DFT results

Calculations on monoclinic NiIn₇V₈O₃₂ in C2/m with r2SCAN yield a theoretical density of 4.64 g cm⁻³, an energy relative to the most stable decomposition products of 24 meV atom⁻¹ and a cohesive energy per atom of 5.33 eV atom⁻¹.

With r2SCAN, we obtain for Y24Al7TcO48 in P1 an average volume per atom of 13.1 Å³/atom.

Calculations on the (112̄0) surface of hexagonal Ti₃Ir₂In₃ in P6̄2m with r2SCAN yield a surface energy per unit area of 1.76 J m-2.

With r2SCAN, we obtain for orthorhombic ScPt₂Si in Pnma an E_surf for the lowest-energy termination of the most easily formed face of 1.62 J m-2 and a work function Φ for the most stable facet and termination of 4.55 eV.

Calculations on the (111) surface of monoclinic Ca₂AgSbO₆ in P2₁/c with r2SCAN+rVV10 (remark: may be polar) yield a surface energy per unit area of 1.30 J m-2.

With r2SCAN, we obtain for the (001) surface of monoclinic PbTi₂O₆ in C2/m a surface energy per unit area of 1.03 J m-2.

With r2SCAN, we obtain for triclinic Ra₁₆Ga₁₆O₃₉(O₂) in P1 (treated as non-magnetic) an enthalpy of formation of -2.40 eV atom⁻¹.

With r2SCAN with the RPA's correction, we obtain for a neutral vacant oxygen site (Vac_O) in tetragonal LiSc₂GaO in P4/mmm a V_O formation energy (RPA-corrected) of 6.93 eV.

With r2SCAN0, we obtain for Sn8Ge7IrF48 in Fmmm a theoretical energy band gap of 3.38 eV.

Calculations on orthorhombic Sr₈Cu₃In₄N₅ in Immm with r2SCAN+rVV10 yield an enthalpy of formation of -0.66 eV atom⁻¹.

With RPA, on RPBE's structures, we obtain for the (011) surface of CaAg5In7 in Imm2 (sites: 2) (remark: relaxed again to a volume 9% larger than its try's) a CO adsorption energy (RPA) of -0.01 eV.

Calculations on the (001) surface of tetragonal Ca₅Pd₂Sb in I4/mcm with RPBE yield a hydrogen adsorption energy calculated with the RPBE functional of -0.38 eV.

With r2SCAN, we obtain for the (111) surface of W5Si3-type Cr₅Si₃ a surface energy per unit area of 1.92 J m-2.

Calculations on MgSb2O6 in P42/mnm with HSE06 yield a net magnetic moment μ of 0.00 μB/atom.

Calculations on the (114) surface of Pd4Cu3Ge in I4/mmm with r2SCAN yield a workfunction of 4.82 eV.

In the lab, ZrO2 (phase not stated) shows a formation enthalpy of -1080 kJ/mol (298 K). With r2SCAN, we obtain for ZrO2 in Pbcn an enthalpy of formation of -3.70 eV atom⁻¹.

Calculations on the (011) surface of orthorhombic Ir₂Si in Pnma with r2SCAN yield a workfunction of 4.97 eV.

With r2SCAN, we obtain for triclinic Sr₄TiN₄ in P1̄ an average volume per atom of 18.4 Å³/atom.

With r2SCAN, we obtain for orthorhombic V₂Rh₅Si in Pbam an average volume per atom of 13.3 Å³/atom.

With the study of doping limits (r2SCAN, against HSE06's band edges), we obtain for tetragonal K₂CuTaO₄ in P4/mmm a depth of the n-type pinning level below the bottom of the conduction band of 0.68 eV.

Calculations on orthorhombic Zn₂TiON₂ in Cmc2₁ with r2SCAN yield a net magnetic moment μ of 0.00 μB/atom.

With derived from HSE06, and from the study of self-trapping (r2SCAN, with the carrier's self-interaction removed), with any spin-orbit correction, we obtain for rhombohedral BiAl(BO₃)₂ in R3̄ a theoretical separation of the self-trapped hole level from the CBM (any SOC correction included in the gap) of 3.11 eV.

With r2SCAN, we obtain for the (110) surface of Hf2Ni2Pd in I4/mmm a r2SCAN E_ads(H₂O, molecular) of -1.09 eV.

Calculations on tetragonal BeCdGe₂As₄ in I4̄ with r2SCAN yield an average volume per atom of 22.4 Å³/atom.

Calculations on HfZr3C2 in R-3m with r2SCAN+rVV10 yield a theoretical density of 7.72 g cm⁻³, a cohesive energy per atom of 7.43 eV atom⁻¹ and a N(E_F) of 0.296 per eV per atom.

With r2SCANh, we obtain for cubic perovskite lead zirconate an enthalpy of formation of -2.66 eV atom⁻¹.

With r2SCAN, we obtain for Y2Rh3Ge in R-3m an enthalpy of formation of -0.93 eV atom⁻¹.

With HSE06, we obtain for monoclinic YCu₄Rh₃(SO₄)₈ in C2/m an average volume per atom of 14.0 Å³/atom.

With r2SCAN+rVV10, we obtain for the (001) surface of orthorhombic Sc₄PS₂ in Cmcm a surface energy per unit area of 1.26 J m-2.

Calculations on Zr4Al3C6 in P63/mmc with r2SCAN yield a formation energy E_f of the most favorable swap defect between two different elements of 3.21 eV.

Calculations on Ba2InSbO6 in P-3m1 (no spin) with r2SCAN yield an average volume per atom of 14.8 Å³/atom.

Calculations on tetragonal ordered FeGa₀.₂₅Al₀.₇₅ in I4/mmm (elements: metals) with r2SCAN yield a formation energy E_f of the most favorable swap defect between two different elements of -0.04 eV.